| formula | theory | remark | result |
|---|---|---|---|
| free-standing 2H-WS2 monolayer with an adsorbed Cu atom | r²SCAN+rVV10 | - | stable defect charge q (EF = midgap) 1 e |
| Co_Se in free-standing monolayer 2H-WSe2 | dielectric-dependent range-separated hybrid r²SCAN | - | stable defect charge q (EF = midgap) 0.00 e; most positive stable charge state 1 e; most negative stable charge state -1 e |
| Ta_Mo–H_ad complex in free-standing monolayer 2H-MoSe2 | HSE06 | - | stable defect charge q (EF = midgap) 0.00 e; most positive stable charge state 0.00 e; most negative stable charge state -1 e |
| substitutional NH on the S site in a freestanding 2H-MoS2 monolayer | r²SCAN+rVV10 | - | stable defect charge q (EF = midgap) 0.00 e |
| free-standing 2H-MoTe2 monolayer with an adsorbed Sn atom | dielectric-dependent range-separated hybrid r²SCAN | a charge is only barely stable | stable defect charge q (EF = midgap) 0.00 e; most positive stable charge state 2 e; most negative stable charge state -1 e |
| In_B in free-standing monolayer h-BN | r²SCAN+rVV10 | - | stable defect charge q (EF = midgap) -1 e |